Computed values

According to r2SCAN+D3(BJ)-ATM, RbCsGeBr4 (I4mm) (-2% biaxial strain parallel to (110)) has a lowest optical phonon at the zone centre (negative if imaginary) of -35.37 cm⁻¹. At the DFT-r2SCAN level, MoP4 (C2/m) shows a mean distance from the Mo site to its 6 nearest neighbours of 2.430 Å. According to optB88-vdW, HgHfTe2 (R-3m) has a density of states within about 0.2 eV of the Fermi level of 0.203 states/eV per atom and a mean Fermi velocity of 4.358 10⁵ m/s. At the DFT (LDA) level, CdCuAgSc (F-43m) (remark: doubtful: it includes the strain energy of another functional's geometry) shows a formation energy of -0.23 eV/atom. According to DFT-HSE06, NiRuBaO6 (P312) has a computed band gap of 1.45 eV. At the DFT-r2SCAN level, ordered Ge0.5Si0.5O2 (Cmmm) (-3% biaxial strain parallel to (001)) shows a longest distance from Ge to its first shell of neighbours of 1.856 Å and a strain normal to the (001) plane of 1.891 %. According to rVV10, AuF2 (Cmce) (-2% uniaxial strain along [001]) has a volume of 15.7 Å³/atom. At the DFT-PBEsol level, PbAlMn2 (I4mm) shows a volume of 15.7 Å³/atom. According to DFT-PBEsol, Cu3InS2 (C2/m) (remark: doubtful: the gap is so narrow that the bands may be inverted) has a hole mass (harmonic mean over directions) of 0.298 m_e. According to DFT-PBEsol, TaAl2C3 (P-3m1) (remark: without LO-TO splitting) has a highest zone-center phonon of 670 cm-1. According to DFT-r2SCAN, TaGaO4 (Cmmm) (under uniaxial strain of +3% in the [100] direction) has a volume of 11.2 Å³/atom. According to DFT-r2SCAN, MgAl (Pmmm) has a volume of 18.9 Å³/atom.